half-Heusler BiNiGd
functional: r2SCAN
mean atomic volume: 23 A^3/atom